Calculated properties

- SnV7 (space group I4/mmm): rev-vdW-DF2 cell volume per atom 14.4 Å³/atom
- Zr3V (space group Cmcm): PET-OMat-S (machine-learned potential) isotropic shear modulus μ (Hill approximation) 23.77 GPa, E_VRH 65.51 GPa, ν_VRH 0.378, longitudinal wave speed cL in a polycrystal 4.338 km/s, S-wave velocity of the polycrystalline material 1.923 km/s, elastic Debye temperature θD 234.3 K
- Cs2NiO6Te (space group P-3m1), external pressure of 12 GPa: HSE06 hybrid DFT computed Eg^dir 3.385 eV
- Al6MoO12 (space group R-3): DD-r2SCANH computed band gap 4.38 eV